Task: estimate the DFT-HSE06 result for In substituting for Ga adjacent to B substituting for Ga in GaN (charge +1, spin 1/2, about C1 symmetry, nucleus: Ga with 4 N at 1.93 to 1.95 Å, 1.93 Å from the atom with the most spin, the lower in isotropic coupling's size of 2 such) (remark: the isotropic part lacks core polarization).
Answer: ⁶⁹Ga principal hyperfine coupling constant (smallest in magnitude) -97.6 MHz, intermediate-magnitude principal value of the ⁶⁹Ga hyperfine tensor -98.2 MHz and ⁶⁹Ga principal hyperfine coupling constant (largest in magnitude) -99.8 MHz